Computed values

Within r2SCAN+rVV10, Cs2Mn3Se4 [Ibam] (at 300 K) is found to have a single-grain lattice thermal conductivity κ_l (a axis, 100 nm grain) of 1.4 W m⁻¹ K⁻¹, a b-axis κ_ph within one 100 nm crystallite of 1.2 W m⁻¹ K⁻¹ and a single-grain lattice thermal conductivity κ_l (c axis, 100 nm grain) of 0.97 W m⁻¹ K⁻¹.